Computed values

DFT (r2SCAN) gives Ca2InN [No. 63] (remark: doubtful) a density of states at the Fermi energy of 0.261 states/eV per atom.

DFT-PBE predicts that the (0 0 1) surface of PdAg2 [No. 71] (8.6 Å film) has a density of states at the Fermi energy of 0.279 states/eV per atom.

DFT-PBEsol predicts that the (0001) surface of Mn3Pt [P63/mmc] (5.9 Å film) (remark: doubtful) has a density of states at the Fermi energy of 1.577 states/eV per atom.

DFT (r2SCAN) predicts that NbSiC2 [No. 160] has a density of states at the Fermi energy of 0.467 states/eV per atom and a ⟨vF⟩ of 3.433 10⁵ m/s.

DFT-PBEsol gives the (0 0 1) surface of TaSi2 [No. 139] (16.3 Å film) a density of states at the Fermi energy of 0.314 states/eV per atom.

DFT-PBEsol predicts that a thin (001)-oriented layer of ZnSnO3 (about 12 Å thick, with Se for the outermost O) has a density of states at the Fermi energy of 0.100 states/eV per atom.

DFT (r2SCAN) gives MnP-type NiSi a density of states at the Fermi energy of 0.247 states/eV per atom.

SCC-DFTB (tight binding) gives the (100) surface of AgSi4 [Fmmm] (4.9 Å film) a density of states at the Fermi energy of 0.564 states/eV per atom.

revPBE predicts that β-tin-type InSb [No. 119] has a density of states at the Fermi energy of 0.424 states/eV per atom and a ⟨vF⟩ of 11.54 10⁵ m/s.

DFT (LDA) predicts that a thin (110)-oriented layer of GeSe2 (about 7 Å thick, with S for the outermost Se) has a density of states at the Fermi energy of 0.365 states/eV per atom.

PBE+D3(BJ) gives a 2D form of SnCuO2 [No. 99] (4 layers) a density of states at the Fermi energy of 0.299 states/eV per atom.

DFT-PBEsol gives Mn2GaAl [No. 47] a density of states at the Fermi energy of 0.520 states/eV per atom, a near-EF spin polarization of -35.79 % and a largest atomic spin magnetic moment of 2.439 Bohr magnetons.

RPBE gives the (11-20) surface of YAl2Si2 [No. 164] (10.4 Å film) a density of states at the Fermi energy of 0.288 states/eV per atom.

DFT (LDA) gives the (0 0 1) surface of Ni (15.8 Å film) a density of states at the Fermi energy of 1.894 states/eV per atom, a near-EF spin polarization of -82.35 % and a largest atomic spin magnetic moment of 0.715 Bohr magnetons.

DFT-PBEsol predicts that the (110) surface of TaNbSe8 [P422] (16.7 Å film) has a density of states at the Fermi energy of 0.307 states/eV per atom.

DFT (LDA) gives RuCoGa2 [No. 123] a density of states at the Fermi energy of 0.537 states/eV per atom and a ⟨vF⟩ of 3.733 10⁵ m/s.

SCC-DFTB (tight binding) gives the (1 1 0) surface of Ag (8.6 Å film) a density of states at the Fermi energy of 0.387 states/eV per atom.

r²SCAN+SOC predicts that the (111) surface of In [Im-3m] (8.8 Å film) (remark: doubtful) has a density of states at the Fermi energy of 0.220 states/eV per atom.

DFT-PBEsol gives BaSi [Cmcm] a density of states at the Fermi energy of 0.368 states/eV per atom.

DFT-PBEsol predicts that NbW2Mo2 [Fmmm] has a density of states at the Fermi energy of 0.482 states/eV per atom.

DFT-PBE gives TiMo [Cmmm] a density of states at the Fermi energy of 1.207 states/eV per atom and a ⟨vF⟩ of 4.364 10⁵ m/s.

PBE+D2 gives VSeTe [No. 164] a density of states at the Fermi energy of 0.180 states/eV per atom, a near-EF spin polarization of -53.42 % and a largest atomic spin magnetic moment of 0.805 Bohr magnetons.

DFT (LDA) gives the (0 0 1) surface of γ-TiCu [No. 129] (11.7 Å film) a density of states at the Fermi energy of 1.249 states/eV per atom.